When W3MoSe8 (Pmm2) (uniaxially strained by +1.6% along [100], zero transverse strain) is calculated with GFN1-xTB (tight binding), the conduction-band effective mass is 0.77 m₀.
When ruthenium(III) oxide (Ru2O3) (C2/c) is calculated with MACE-MPA-0 (machine-learned potential), the volume is 10.6 Å3/atom.
When zinc-blende GaP (F-43m) is calculated with PBE, the ΔEf is -0.45 eV per atom. When it is measured, the formation enthalpy is -102.5 kJ/mol (zincblende, 300 K).
When WMoS4 (P-6m2) (+1.5% biaxial strain in the (0001) plane, other dimensions held) is calculated with PBE+D3(BJ), the conduction-band effective mass is 0.64 m₀.